Computed values

Crystal	Space group	Theory	Result
TcAcSrN4	P21/m, no. 11	DFT-r2SCAN	n-type DOS effective mass 1.9 mₑ; conduction-band effective DOS at 300 K 6.5e+19 cm⁻³; energy separation between the two lowest conduction bands 0.60 eV; effective mass of holes 4.7 mₑ; m_h* (DOS) 9.9 mₑ; effective valence band density of states (300 K) 7.9e+20 cm⁻³
ordered In0.5Al0.5F3	R-3, no. 148	DFT-r2SCAN	n-type DOS effective mass 0.61 mₑ; conduction-band effective DOS at 300 K 1.2e+19 cm⁻³; effective mass of holes 9.3 mₑ; m_h* (DOS) 20 mₑ; effective valence band density of states (300 K) 2.2e+21 cm⁻³; VB1–VB2 splitting 0.00 eV
PuLi6O6	R-3m, no. 166	DFT-r2SCAN	n-type DOS effective mass 50 mₑ; conduction-band effective DOS at 300 K 8.8e+21 cm⁻³; gap to the next-higher conduction band in the same spin channel 0.00 eV; m_h* (DOS) 24 mₑ; effective valence band density of states (300 K) 2.9e+21 cm⁻³; splitting between the top valence band and the next same-spin band 0.88 eV
C12H11NO2S	P-1, no. 2	r²SCAN+rVV10	n-type DOS effective mass 4.3 mₑ; conduction-band effective DOS at 300 K 2.3e+20 cm⁻³; energy separation between the two lowest conduction bands 0.14 eV; effective mass of holes 5.6 mₑ; m_h* (DOS) 5.4 mₑ; effective valence band density of states (300 K) 3.1e+20 cm⁻³
LiLa2SbO6	P21/c	DFT-r2SCAN	n-type DOS effective mass 1.2 mₑ; conduction-band effective DOS at 300 K 3.1e+19 cm⁻³; energy separation between the two lowest conduction bands 0.34 eV; effective mass of holes 4.0 mₑ; m_h* (DOS) 5.8 mₑ; effective valence band density of states (300 K) 3.5e+20 cm⁻³
weberite-type NbNd3O7	Pnma, no. 62	DFT-r2SCAN	n-type DOS effective mass 7.7 mₑ; conduction-band effective DOS at 300 K 5.4e+20 cm⁻³; energy separation between the two lowest conduction bands 0.00 eV; effective mass of holes 2.5 mₑ; m_h* (DOS) 3.1 mₑ; effective valence band density of states (300 K) 1.4e+20 cm⁻³
SrBa3Sb2O9	P-1, no. 2	DFT-r2SCAN	n-type DOS effective mass 0.44 mₑ; conduction-band effective DOS at 300 K 7.3e+18 cm⁻³; energy separation between the two lowest conduction bands 0.65 eV; effective mass of holes 9.4 mₑ; m_h* (DOS) 8.7 mₑ; effective valence band density of states (300 K) 6.4e+20 cm⁻³
C28H28CoN2O12	P-1, no. 2	r²SCAN+rVV10	n-type DOS effective mass 6.8 mₑ; conduction-band effective DOS at 300 K 4.5e+20 cm⁻³; gap to the next-higher conduction band in the same spin channel 0.06 eV; exchange splitting between the conduction band minima of the two spin channels 0.00 eV; m_h* (DOS) 13 mₑ; effective valence band density of states (300 K) 1.1e+21 cm⁻³
ordered Hf0.875Zr0.125O2	P-1, no. 2	DFT-r2SCAN	n-type DOS effective mass 2.1 mₑ; conduction-band effective DOS at 300 K 7.9e+19 cm⁻³; energy separation between the two lowest conduction bands 0.24 eV; effective mass of holes 2.6 mₑ; m_h* (DOS) 3.8 mₑ; effective valence band density of states (300 K) 1.8e+20 cm⁻³
ReCsH2Cl8	P-1, no. 2	r²SCAN+rVV10	n-type DOS effective mass 8.1 mₑ; conduction-band effective DOS at 300 K 5.8e+20 cm⁻³; gap to the next-higher conduction band in the same spin channel 0.69 eV; effective mass of holes 8.1 mₑ; m_h* (DOS) 10 mₑ; effective valence band density of states (300 K) 8.1e+20 cm⁻³
Mo3YBa4O12	Immm, no. 71	r²SCAN+U	n-type DOS effective mass 7.3 mₑ; conduction-band effective DOS at 300 K 5e+20 cm⁻³; gap to the next-higher conduction band in the same spin channel 0.07 eV; effective mass of holes 3.5 mₑ; m_h* (DOS) 3.4 mₑ; effective valence band density of states (300 K) 1.6e+20 cm⁻³
Rb3Pm(BO3)2	P-3m1	DFT-r2SCAN	n-type DOS effective mass 0.56 mₑ; conduction-band effective DOS at 300 K 1e+19 cm⁻³; energy separation between the two lowest conduction bands 1.71 eV; effective mass of holes 2.6 mₑ; m_h* (DOS) 4.2 mₑ; effective valence band density of states (300 K) 2.2e+20 cm⁻³
NaPbYBr6	P-31c	r²SCAN+rVV10	n-type DOS effective mass 2.1 mₑ; conduction-band effective DOS at 300 K 7.4e+19 cm⁻³; energy separation between the two lowest conduction bands 0.17 eV; effective mass of holes 0.78 mₑ; m_h* (DOS) 0.72 mₑ; effective valence band density of states (300 K) 1.5e+19 cm⁻³
AlCrP	I4mm, no. 107	DFT-r2SCAN	n-type DOS effective mass 1.5 mₑ; conduction-band effective DOS at 300 K 4.7e+19 cm⁻³; energy separation between the two lowest conduction bands 1.09 eV; effective mass of holes 0.80 mₑ; m_h* (DOS) 2.1 mₑ; effective valence band density of states (300 K) 7.5e+19 cm⁻³
IrSrO4	C2/c, no. 15	DFT-r2SCAN	n-type DOS effective mass 2.4 mₑ; conduction-band effective DOS at 300 K 9.1e+19 cm⁻³; gap to the next-higher conduction band in the same spin channel 0.30 eV; effective mass of holes 5.1 mₑ; m_h* (DOS) 5.9 mₑ; effective valence band density of states (300 K) 3.6e+20 cm⁻³
C14H14N12O6Zn	P-1, no. 2	r²SCAN+rVV10	n-type DOS effective mass 18 mₑ; conduction-band effective DOS at 300 K 1.9e+21 cm⁻³; energy separation between the two lowest conduction bands 0.06 eV; effective mass of holes 8.9 mₑ; m_h* (DOS) 9.2 mₑ; effective valence band density of states (300 K) 7e+20 cm⁻³
WVO4	Pna21, no. 33	r²SCAN+U	n-type DOS effective mass 2.0 mₑ; conduction-band effective DOS at 300 K 7.3e+19 cm⁻³; gap to the next-higher conduction band in the same spin channel 0.00 eV; exchange splitting between the conduction band minima of the two spin channels 0.74 eV; effective mass of holes 1.5 mₑ; m_h* (DOS) 1.2 mₑ
Ca2B2O5	P21/c	DFT-r2SCAN	n-type DOS effective mass 0.56 mₑ; conduction-band effective DOS at 300 K 1e+19 cm⁻³; energy separation between the two lowest conduction bands 0.14 eV; effective mass of holes 9.2 mₑ; m_h* (DOS) 9.8 mₑ; effective valence band density of states (300 K) 7.7e+20 cm⁻³
Fe2SiO4	R-3	r²SCAN+U	n-type DOS effective mass 10 mₑ; conduction-band effective DOS at 300 K 8.2e+20 cm⁻³; gap to the next-higher conduction band in the same spin channel 0.00 eV; m_h* (DOS) 28 mₑ; effective valence band density of states (300 K) 3.8e+21 cm⁻³; splitting between the top valence band and the next same-spin band 0.00 eV
Cr4CoNiS8	F-43m, no. 216	DFT-r2SCAN	n-type DOS effective mass 2.3 mₑ; conduction-band effective DOS at 300 K 8.8e+19 cm⁻³; gap to the next-higher conduction band in the same spin channel 0.00 eV; exchange splitting between the conduction band minima of the two spin channels 0.71 eV; effective mass of holes 1.0 mₑ; m_h* (DOS) 1.6 mₑ
C12H12F4O8Zn	P-1, no. 2	r²SCAN+rVV10	n-type DOS effective mass 4.5 mₑ; conduction-band effective DOS at 300 K 2.4e+20 cm⁻³; energy separation between the two lowest conduction bands 1.62 eV; effective mass of holes 32 mₑ; m_h* (DOS) 15 mₑ; effective valence band density of states (300 K) 1.4e+21 cm⁻³
PuErRb2Te4	P2/m, no. 10	r²SCAN+rVV10	n-type DOS effective mass 11 mₑ; conduction-band effective DOS at 300 K 8.6e+20 cm⁻³; gap to the next-higher conduction band in the same spin channel 0.00 eV; effective mass of holes 1.2 mₑ; m_h* (DOS) 1.2 mₑ; effective valence band density of states (300 K) 3.4e+19 cm⁻³
Ca6Si6O19H2	P-1, no. 2	DFT-r2SCAN	n-type DOS effective mass 0.52 mₑ; conduction-band effective DOS at 300 K 9.4e+18 cm⁻³; energy separation between the two lowest conduction bands 1.42 eV; effective mass of holes 3.5 mₑ; m_h* (DOS) 6.7 mₑ; effective valence band density of states (300 K) 4.3e+20 cm⁻³
NpCa2SrN4	Imma, no. 74	DFT-r2SCAN	n-type DOS effective mass 9.0 mₑ; conduction-band effective DOS at 300 K 6.8e+20 cm⁻³; gap to the next-higher conduction band in the same spin channel 0.00 eV; effective mass of holes 0.96 mₑ; m_h* (DOS) 0.93 mₑ; effective valence band density of states (300 K) 2.3e+19 cm⁻³
RbC2AsO6	C2/c	DFT-r2SCAN	n-type DOS effective mass 8.7 mₑ; conduction-band effective DOS at 300 K 6.5e+20 cm⁻³; energy separation between the two lowest conduction bands 0.09 eV; effective mass of holes 3.5 mₑ; m_h* (DOS) 6.4 mₑ; effective valence band density of states (300 K) 4.1e+20 cm⁻³
RhBa6P2Br3	C2/m, no. 12	r²SCAN+rVV10	n-type DOS effective mass 3.2 mₑ; conduction-band effective DOS at 300 K 1.4e+20 cm⁻³; energy separation between the two lowest conduction bands 0.12 eV; effective mass of holes 6.6 mₑ; m_h* (DOS) 12 mₑ; effective valence band density of states (300 K) 1.1e+21 cm⁻³
AsOF3	P1, no. 1	r²SCAN+rVV10	n-type DOS effective mass 0.75 mₑ; conduction-band effective DOS at 300 K 1.6e+19 cm⁻³; energy separation between the two lowest conduction bands 2.36 eV; effective mass of holes 3.9 mₑ; m_h* (DOS) 4.9 mₑ; effective valence band density of states (300 K) 2.8e+20 cm⁻³
YTb2Na3Te6	C2/m, no. 12	r²SCAN+rVV10	n-type DOS effective mass 1.2 mₑ; conduction-band effective DOS at 300 K 3.5e+19 cm⁻³; energy separation between the two lowest conduction bands 0.33 eV; effective mass of holes 0.52 mₑ; m_h* (DOS) 1.0 mₑ; effective valence band density of states (300 K) 2.7e+19 cm⁻³
Bi2OSe2	Cmc21, no. 36	r²SCAN+rVV10	n-type DOS effective mass 0.57 mₑ; conduction-band effective DOS at 300 K 1.1e+19 cm⁻³; energy separation between the two lowest conduction bands 0.41 eV; effective mass of holes 0.67 mₑ; m_h* (DOS) 1.0 mₑ; effective valence band density of states (300 K) 2.6e+19 cm⁻³
SrPtP2O8	C2/m, no. 12	DFT-r2SCAN	n-type DOS effective mass 5.1 mₑ; conduction-band effective DOS at 300 K 2.9e+20 cm⁻³; energy separation between the two lowest conduction bands 0.58 eV; effective mass of holes 3.7 mₑ; m_h* (DOS) 6.1 mₑ; effective valence band density of states (300 K) 3.8e+20 cm⁻³
Ba4Sr2La2Co4O15	Cc	r²SCAN+U	n-type DOS effective mass 8.2 mₑ; conduction-band effective DOS at 300 K 5.9e+20 cm⁻³; gap to the next-higher conduction band in the same spin channel 0.00 eV; exchange splitting between the conduction band minima of the two spin channels 0.07 eV; effective mass of holes 20 mₑ; m_h* (DOS) 9.2 mₑ
WLiKF6	C2/c, no. 15	r²SCAN+U	n-type DOS effective mass 21 mₑ; conduction-band effective DOS at 300 K 2.5e+21 cm⁻³; gap to the next-higher conduction band in the same spin channel 0.00 eV; exchange splitting between the conduction band minima of the two spin channels 1.01 eV; effective mass of holes 38 mₑ; m_h* (DOS) 12 mₑ